Simulation summary

* cubic ordered Mg<sub>0.25</sub>Hg<sub>0.75</sub>Te (P-43m, No. 215): PBEsol lowest optical-branch frequency at the BZ center (negative for an imaginary mode) 17.77 cm⁻¹
* monoclinic ordered CdS<sub>0.75</sub>Te<sub>0.25</sub> (Cm, No. 8), uniaxial strain ε = -1% along [100]: Stillinger-Weber (force field) volume per atom 26.8 Å³ per atom